Calculated properties

monoclinic zirconium oxide, gold dopant on a zirconium site, charge +2, spin 1/2, about C1 symmetry, nucleus: Au with 6 O at 1.96 to 2.07 Å, part of the defect, 2.89 Å from the atom with the most spin
functional: PBEsol on HSE06 geometries
remark: transition-metal guests' couplings missed their lab check
A_iso(¹⁹⁷Au): -2.73 MHz
¹⁹⁷Au hyperfine anisotropy parameter (A_∥ − a_iso)/2: -0.09 MHz